Computed values

Crystal  Symmetry  System  Theory  Remark  Result  measured
orthorhombic CoRuGeSi  Pmn2_1, #31  -  SevenNet-0 (machine-learned potential)  -  wavenumber of the lowest-lying optical phonon at the Brillouin zone centre (negative if imaginary) 78.07 cm-1  -
tetragonal ZrHf3O8  P-4m2, #115  -  MS2  -  theoretical band-gap energy 4.62 eV  -
rhombohedral TlBiSe2 (thallium bismuth selenide)  R-3m, #166  +2.4% biaxial strain in the (0001) plane  DFT (PBEsol)  -  E_strain 6.521 meV per atom; avg. in-plane stress (+ = tension) 1.490 GPa  -
rhombohedral Sn2ZnCdO6  R3, #146  -  DFT (PBE)  -  average volume per atom 12.9 Å³/atom  -
orthorhombic CsHClF  Ima2, #46  -1% biaxial strain in the (010) plane  DFT (PBEsol)  -  theoretical minimum vertical band gap 5.214 eV  -
trigonal Ti2ZrSr3O9  P-3m1, #164  -  DFT-LDA  doubtful  direction-averaged hole mass m_h (harmonic mean) 1.145 m0  -
cubic Cu4OS  P-43m, #215  -  PBE+U  -  average volume per atom 16.9 Å³/atom  -
15R-zinc(II) sulfide  R3m, #160  started as R3m (form 2)  PW91  doubtful: it includes the strain energy of another functional's geometry  E_f -0.85 eV per atom  ZnS (phase not stated): formation enthalpy = -206 kJ/mol (298 K)